Compound, Case, Functional, Remark, Result
SiGe (F-43m) at a substitutional Sb doping level of 7.3×10²⁰ cm⁻³ (Si-site dopant fraction x = 3.12%), "ordered-alloy model without spin-orbit coupling, periodic arrangement of neutral dopant atoms, undoped bulk r2SCAN cell dimensions", LAK on r2SCAN geometries, not checked against measurements, calculated band gap of the undoped host 1.112 eV
the gas-phase dissociative ionization e⁻ + CF3CF=CHF → CF3CFCF + H⁺ + 2 e⁻, "parent molecule: (Z)-1,2,3,3,3-pentafluoropropene", r2SCAN-D4//ωB97X-D3(BJ), -, thermochemical threshold energy at 0 K 18.32 eV